r2SCAN on HSE06 geometries predicts that C_N-Hf_Al in wurtzite AlN (P63mc) (charge +1, spin 1/2, about C3v symmetry, nucleus: Al with 4 N at 1.89 to 1.90 Å, 2.87 Å from the atom with the most spin) (remark: the isotropic part lacks core polarization) has an isotropic hyperfine parameter a for ²⁷Al of 7.78 MHz and a b(²⁷Al) = (A∥ − A_iso)/2 of 0.30 MHz.
r2SCAN on HSE06 geometries gives Zn_Al-V_Al in corundum (Al2O3) (charge -2, spin 1, about C1 symmetry, nucleus: Al with 6 O at 1.83 to 1.96 Å, 4.66 Å from the atom with the most spin) (remark: the isotropic part lacks core polarization) an isotropic hyperfine parameter a for ²⁷Al of -9.74 MHz and a b(²⁷Al) = (A∥ − A_iso)/2 of 0.52 MHz.
HSE06 gives Al on Zr's site next to a vacancy of O in monoclinic ZrO2 (P21/c) (charge 0, spin 1/2, on the O site with 3 Zr at a mean 2.09 Å, about C1 symmetry, nucleus: Al with 5 O at 1.84 to 2.02 Å, part of the defect, 4.39 Å from the atom with the most spin) (remark: the isotropic part lacks core polarization) an isotropic hyperfine parameter a for ²⁷Al of 21.8 MHz and a b(²⁷Al) = (A∥ − A_iso)/2 of 1.77 MHz.
r2SCAN on HSE06 geometries predicts that Al_Hf-Ti_Hf in orthorhombic HfO2 (Pca21) (charge 0, spin 1/2, about C1 symmetry, nucleus: Al with 6 O at 1.88 to 2.03 Å, part of the defect, 1.88 Å from the atom with the most spin) (remark: a lower, rearranged state exists; the electron may be partly the host's own; the isotropic part lacks core polarization) has an isotropic hyperfine parameter a for ²⁷Al of -28.5 MHz and a b(²⁷Al) = (A∥ − A_iso)/2 of 1.01 MHz.
PBEsol on HSE06 geometries predicts that Al on Ge's site in alpha-quartz GeO2 (P3121) (charge 0, spin 1/2, about C1 symmetry, nucleus: Al with 4 O at 1.70 to 1.87 Å, part of the defect, 1.87 Å from the atom with the most spin) (remark: HSE06, which gave the structure, may spread the hole too far; the isotropic part lacks core polarization) has an isotropic hyperfine parameter a for ²⁷Al of -25.0 MHz and a b(²⁷Al) = (A∥ − A_iso)/2 of 0.33 MHz.
HSE06 gives Al_Si-Au_Si in diamond cubic Si (charge 0, spin 1, about C3v symmetry, nucleus: Al with 3 Si at 2.43 Å and 1 Au at 2.56 Å, part of the defect, 2.56 Å from the atom with the most spin) (remark: the ground state is unsure; the isotropic part lacks core polarization) an isotropic hyperfine parameter a for ²⁷Al of -11.3 MHz and a b(²⁷Al) = (A∥ − A_iso)/2 of -0.37 MHz.